the reaction Ru(PhEt)(chd)* → Ru(cyclo[CH2CHCHCHCHCH])(PhEt)* + H* on Ru(0001) precovered with 7.5 CO per nm² (1.59 nm² cell, PhEt: ethylbenzene, chd: 1,3-cyclohexadiene) was studied in harmonic transition-state theory on r²SCAN+rVV10//rev-vdW-DF2 (remark: the same calculation in rev-vdW-DF2 missed its lab check on clean surfaces' barriers; any barrier to entering the layer is left out; may be too fast, as any rise to the separated fragments isn't counted), where its log10 of the unblocked reaction probability per gas-surface encounter at 300 °C (no blocking by the layer) equals 0.0.

the reaction Rh(acac)(cod)* → Rh(cyclo[CH2CH2CHCHCH2CHCHCH])(acac)* + H* on Rh(111) precovered with 5.7 CO per nm² (1.57 nm² cell, acac: acetylacetonate, cod: 1,5-cyclooctadiene) was studied in harmonic transition-state theory on optB88-vdW//rev-vdW-DF2 (remark: the same calculation in rev-vdW-DF2 missed its lab check on clean surfaces' barriers; any barrier to entering the layer is left out; may be too fast, as any rise to the separated fragments isn't counted), where its log10 of the unblocked reaction probability per gas-surface encounter at 300 °C (no blocking by the layer) equals 0.0.

the loss of one H atom from adsorbed CH₃OH to the Ir(111) surface, leaving CH₃O* and H*, at a CH₂CHCH₂ precoverage of 2.9 per nm² (slab cell with a surface area of 1.03 nm²) was studied in harmonic transition-state theory on rev-vdW-DF2 (remark: this method missed its lab check on clean surfaces' barriers; any barrier to entering the layer is left out), where its log10 of the unblocked reaction probability per gas-surface encounter at 300 °C (no blocking by the layer) equals -3.1.

Within harmonic transition-state theory on RPBE//rev-vdW-DF2, the loss of one I atom from adsorbed CH₃CH₂I to the Mo(110) surface, leaving C₂H₅* and I*, at an iodine precoverage of 5.3 atoms per nm² (slab cell with a surface area of 1.12 nm²) (remark: any barrier to entering the layer is left out) is found to have a log10 of the unblocked reaction probability per gas-surface encounter at 300 °C (no blocking by the layer) of -14.8.

the reaction Si2Cl6* → SiCl2SiCl3* + Cl* on Si-terminated NbSi2(10-12) precovered with 6.5 CH3 per nm² (1.53 nm² cell) was studied in harmonic transition-state theory on optB88-vdW//rev-vdW-DF2 (remark: the same calculation in rev-vdW-DF2 missed its lab check on clean surfaces' barriers; the surface itself rearranges; the layer rearranges into a higher form than its reference, and a lower one may exist; may include a further rebuilding of the surface; any barrier to entering the layer is left out; no saddle, and the path may rise further; may be too fast, as any rise to the separated fragments isn't counted), where its log10 of the unblocked reaction probability per gas-surface encounter at 300 °C (no blocking by the layer) equals -14.1.

the reaction Sc(Me-amd)3* → Sc(Me-amd)2* + Me-amd* on Al/Sc-terminated Al3Sc(111) precovered with 6.9 CH3 per nm² (2.03 nm² cell, Me-amd: N,N'-dimethylacetamidinate) was studied in harmonic transition-state theory on RPBE//rev-vdW-DF2 (remark: the layer rearranges into a higher form than its reference, and a lower one may exist; no saddle, and the path may rise further; may be too fast, as any rise to the separated fragments isn't counted), where its log10 of the unblocked reaction probability per gas-surface encounter at 300 °C (no blocking by the layer) equals -50.2.

Within harmonic transition-state theory on rev-vdW-DF2, the reaction CoCp(CO)2* → Co(CO)2* + (Cp)* on Co/Si-terminated CoSi(100) precovered with 1.9 (Cp) per nm² (slab cell with a surface area of 1.56 nm²) (remark: this method missed its lab check on clean surfaces' barriers; the barrier may be far too high, as the path may not begin at the reactant's lowest pose; may be too fast, as any rise to the separated fragments isn't counted) is found to have a log10 of the unblocked reaction probability per gas-surface encounter at 300 °C (no blocking by the layer) of 0.0.

dissociation of adsorbed Mo(C₆H₆)₂ into adsorbed Mo(C₆H₆) and C₆H₆ on the Si-terminated (112) surface of tetragonal MoSi₂ carrying 19.4 Mo atoms per nm² (slab cell with a surface area of 1.65 nm²) was studied in harmonic transition-state theory on r²SCAN+rVV10//rev-vdW-DF2 (remark: the same calculation in rev-vdW-DF2 missed its lab check on clean surfaces' barriers; the barrier may be far too high, as the path may not begin at the reactant's lowest pose; the surface itself rearranges; only an estimate, as no saddle converged; may be too fast, as any rise to the separated fragments isn't counted), where its log10 of the reactive sticking coefficient at 300 °C equals 0.0.

the splitting of surface-bound SiH₂I₂ into surface-bound SiH₂I and one iodine adatom on the Si termination of C54-TiSi₂(111) precovered with CH₃CH(CH₃)O at an areal density of 4.4 nm⁻² (slab cell with a surface area of 1.36 nm²) was studied in harmonic transition-state theory on r²SCAN+rVV10//rev-vdW-DF2 (remark: the same calculation in rev-vdW-DF2 missed its lab check on clean surfaces' barriers; the layer has a lower arrangement that the search missed; the surface itself rearranges; counts from the reactant's rearranged layer; the top may be too high, as its layer is in a higher form than the reactant's; the search may have missed a lower arrangement of the layer; getting through the layer probably has a higher barrier; no saddle, and the path may rise further), where its log10 of the unblocked reaction probability per gas-surface encounter at 300 °C (no blocking by the layer) equals -13.7.